DFT results

ordered Cs$_{1.5}$K$_{0.5}$AgSb (space group Pm, No. 6), +3% biaxial strain in the (001) plane; PBE+D3; calculated direct gap E$_{g}$,dir: 1.043 eV